GGA-PBEsol predicts that Ti2ZnSn (Pmmm) has a bulk modulus B<sub>0</sub> of 118 GPa. GGA-PBEsol predicts that half-Heusler ScNiSb (F-43m) has a bulk modulus B<sub>0</sub> of 113 GPa. LDA predicts that B2 rhodium aluminide has a bulk modulus B<sub>0</sub> of 225 GPa. LDA+SOC predicts that half-Heusler NbRuSb has a bulk modulus B<sub>0</sub> of 194 GPa. PET-OMAD-S (machine-learned potential) predicts that PdAl<sub>2</sub> (Fm-3m) has a bulk modulus B<sub>0</sub> of 122 GPa. rVV10 predicts that WMoS<sub>3</sub>Te (P2<sub>1</sub>/m) has a bulk modulus B<sub>0</sub> of 51 GPa. PBE+D3(BJ) predicts that HfSnS<sub>2</sub>Se<sub>2</sub> (P2/m) has a bulk modulus B<sub>0</sub> of 35 GPa. PET-OMAD-S (machine-learned potential) gives PtCoSe<sub>2</sub> (R-3m) a bulk modulus B<sub>0</sub> of 108 GPa. MEAM (force field) predicts that MnFeNi<sub>2</sub> (Pmmm) (remark: not the ground state) has a bulk modulus B<sub>0</sub> of 173 GPa. GGA-PBE predicts that InAl<sub>2</sub> (P-3m1) has a bulk modulus B<sub>0</sub> of 53 GPa. PET-OMAD-S (machine-learned potential) gives Ti<sub>2</sub>HfMoSi<sub>4</sub> (Pmm2) (remark: doubtful: it relaxed to a cell whose proportions differ from the given one's by over 8%) a bulk modulus B<sub>0</sub> of 146 GPa. GGA-PBE predicts that Al3As2Sb (P3m1) (on the lattice of Ga3As2Sb) has a bulk modulus B<sub>0</sub> of 58 GPa. SevenNet-l3i5 (machine-learned potential) predicts that Sc<sub>2</sub>BiAlO<sub>6</sub> (R3) has a bulk modulus B<sub>0</sub> of 142 GPa. PW91 predicts that silver has a bulk modulus B<sub>0</sub> of 93 GPa. Experiment gives it a bulk modulus of 103 GPa (fcc, polycrystal). MACE-MPA-0 (machine-learned potential) predicts that Mg<sub>3</sub>CO (Cmme) has a bulk modulus B<sub>0</sub> of 78 GPa. GGA-PBE predicts that Sn (Pm-3m) has a bulk modulus B<sub>0</sub> of 47 GPa. Experiment gives Sn (β, I41/amd) a bulk modulus of 58 GPa. PET-OMat-S (machine-learned potential) gives VW<sub>2</sub>Si<sub>6</sub> (C2/m) a bulk modulus B<sub>0</sub> of 198 GPa. GGA-PBEsol predicts that GeSi2 (I-4m2) has a bulk modulus B<sub>0</sub> of 86 GPa. PET-OMat-S (machine-learned potential) gives WFeB<sub>8</sub> (C2/m) a bulk modulus B<sub>0</sub> of 264 GPa. MACE-MPA-0 (machine-learned potential) predicts that B<sub>5</sub>AlP<sub>4</sub>As<sub>2</sub> (Cm) has a bulk modulus B<sub>0</sub> of 134 GPa. PBE+D3(BJ) gives Cd2SeTe (P3m1) a bulk modulus B<sub>0</sub> of 45 GPa. PBE+D3(BJ) predicts that Cu3Au-type La<sub>3</sub>In has a bulk modulus B<sub>0</sub> of 42 GPa. PET-OMAD-S+D3(BJ) (machine-learned potential) predicts that GaAl<sub>6</sub>PAs<sub>6</sub> (Imm2) has a bulk modulus B<sub>0</sub> of 74 GPa. PET-OMat-S (machine-learned potential) predicts that CoPt2Ni9 (Cmmm) has a bulk modulus B<sub>0</sub> of 203 GPa.